According to PBEsol ΔSCF on r2SCAN+rVV10 geometries, a surface Ru atom (bonded to 2 H, 6 Al and 4 Ru; 0.1 Å above the adsorbate-free surface's top heavy atom) beside intact adsorbed H2 on bare RuAl (110) substrate (coverage 1.00 per nm²) (remark: its lab check passed, but had no case like this; partly dissociated, with a bond stretched by over 18%) has a ΔEB(Ru 3d5/2) relative to the substrate line of 0.31 eV.